Calculated properties

* orthorhombic BaYCuTe3 (space group Cmcm, No. 63): HSE06 hybrid DFT lattice thermal conductivity along a at 300 K by the Boltzmann equation in HSE06 2.09 W/(m K), lattice thermal conductivity along b at 300 K by the Boltzmann equation in HSE06 0.77 W/(m K), lattice thermal conductivity along c at 300 K by the Boltzmann equation in HSE06 1.03 W/(m K), free path beyond which half of the heat is carried at 300 K by the Boltzmann equation in HSE06 12.2 nm, mean lattice thermal conductivity with one isotope of each element at 300 K by the Boltzmann equation in HSE06 1.30 W/(m K), share of the heat-carrying phonons' scattering that is by four-phonon collisions at 300 K by the Boltzmann equation in HSE06 14.3 %
* trigonal Pd4Cu3Al2 (01-13) surface (space group P-3m1, No. 164): r2SCAN meta-GGA surface energy 1.60 J/m2